DFT results

InGaZnO4 (R3m) with W on 25% of the In sites (3.1×10²¹ cm⁻³), crystal with Ga and Zn in separate layers, periodic array of neutral dopants, at the undoped r2SCAN lattice, site symmetry 3m; r²SCAN (remark: not checked against measurements); avg. NN bond length at the W atom: 2.121 Å; smallest interatomic separation between W and its nearest neighbors (NN): 2.119 Å; d_max(W–NN): 2.122 Å; displacement of the W atom from its ideal lattice site: 0.02 Å; M_tot per dopant: 2.79 μ_B; mean undoped-host bond length at the substitution site: 2.188 Å
In2O3 (Ia-3) with W on 6.25% of the In sites (1.9×10²¹ cm⁻³), periodic array of neutral dopants, site beside 6 O, at the undoped r2SCAN lattice, site symmetry 2; r²SCAN (remark: not checked against measurements; another form is close in energy, and other methods may prefer it); avg. NN bond length at the W atom: 2.063 Å; smallest interatomic separation between W and its nearest neighbors (NN): 2.012 Å; d_max(W–NN): 2.158 Å; displacement of the W atom from its ideal lattice site: 0.03 Å; M_tot per dopant: 1.97 μ_B; mean undoped-host bond length at the substitution site: 2.189 Å